When tetragonal BaAuIn2Ga [I4mm] is calculated with r2SCAN, the absolute value of the nuclear quadrupole coupling constant of gold is 118 MHz and the highest Au NQR frequency is 59.2 MHz.
We ran r2SCAN on SrAuSi [P213] and found that its absolute value of the nuclear quadrupole coupling constant of gold is 473 MHz, its highest Au NQR frequency is 237 MHz, its main component Vzz of the EFG tensor at Si is -0.07 ×10²¹ V/m² and its EFG asymmetry parameter η at the Si site is 0.00.
We ran r2SCAN on hexagonal Mg2AuAl3 [P63/mmc] and found that its absolute value of the nuclear quadrupole coupling constant of gold is 197 MHz and its highest Au NQR frequency is 98.7 MHz.
When tetragonal HfZr2Au [P4mm] is calculated with r2SCAN, the absolute value of the nuclear quadrupole coupling constant of gold is 277 MHz and the highest Au NQR frequency is 139 MHz.
We ran r2SCAN on Sr2Pt3AuAl4 [P-4m2] and found that its absolute value of the nuclear quadrupole coupling constant of gold is 249 MHz and its highest Au NQR frequency is 124 MHz.
We ran r2SCAN on monoclinic SrHgTi2O6 [C2/c] and found that its absolute value of the nuclear quadrupole coupling constant of mercury is 490 MHz and its highest Hg NQR frequency is 246 MHz.
When cubic RbOs2O6 [Fd-3m] is calculated with r2SCAN, the absolute value of the nuclear quadrupole coupling constant of osmium is 177 MHz and the highest Os NQR frequency is 89.7 MHz.
We ran r2SCAN on tetragonal La2AuZn3Al4 [P-4m2] and found that its absolute value of the nuclear quadrupole coupling constant of gold is 212 MHz and its highest Au NQR frequency is 106 MHz.
When tetragonal Pd2Au [I4/mmm] is calculated with r2SCAN, the absolute value of the nuclear quadrupole coupling constant of gold is 11.3 MHz and the highest Au NQR frequency is 5.67 MHz.
We ran r2SCAN+U on monoclinic KHg2Np3Cl12 [C2/m] and found that its absolute value of the nuclear quadrupole coupling constant of mercury is 44.2 MHz and its highest Hg NQR frequency is 22.1 MHz.
We ran r2SCAN on hexagonal Ti2IrPdGa2 [P-6m2] and found that its absolute value of the nuclear quadrupole coupling constant of iridium is 608 MHz and its highest Ir NQR frequency is 304 MHz.
When CsHg2MnBr8 [P-1] is calculated with r2SCAN+U+rVV10, the absolute value of the nuclear quadrupole coupling constant of mercury is 253 MHz, the highest Hg NQR frequency is 133 MHz, the main component Vzz of the EFG tensor at Mn is 0.56 ×10²¹ V/m², the EFG asymmetry parameter η at the Mn site is 0.89 and the absolute value of the nuclear quadrupole coupling constant of manganese is 4.48 MHz.
When Y5Cu2Zn [I4/mcm] is calculated with r2SCAN, the absolute value of the nuclear quadrupole coupling constant of zinc is 2.67 MHz and the highest Zn NQR frequency is 0.802 MHz.
When Ir3B2 [Fdd2] is calculated with r2SCAN, the absolute value of the nuclear quadrupole coupling constant of boron is 0.300 MHz and the highest B NQR frequency is 0.167 MHz.
When Hf4PdAu [P4/mmm] is calculated with r2SCAN, the absolute value of the nuclear quadrupole coupling constant of gold is 293 MHz and the highest Au NQR frequency is 147 MHz.
We ran r2SCAN on orthorhombic MgIr2B2 [Fddd] and found that its absolute value of the nuclear quadrupole coupling constant of iridium is 817 MHz and its highest Ir NQR frequency is 415 MHz.